Computed values

Formula; Space group; System; Theory; Remark; Lowest stable charge state [e]
cubic Al3GaP4; P-43m; Pb_Al center, ordered alloy; hybrid DFT (HSE06); "a lower state may be missing; a charge may not be stable; a further charge may be stable; this method missed its lab check"; -1
beta-Si3N4; -; B_i center; DD-RSH-CAM; "a lower state may be missing; the carriers may be the host's own; a charge may not be stable; this method missed its lab check"; -5
FeSi-type RuSi; P2_13; Mn_i center; r²SCAN with HSE06 band edges; "a lower state may be missing; a further charge may be stable; this method missed its lab check"; -1
antimonselite (Sb2Se3); -; Mg_i center; hybrid DFT (HSE06); "a further charge may be stable; a lower state may be missing; the guest may have taken a host atom's site; this method missed its lab check"; 0.00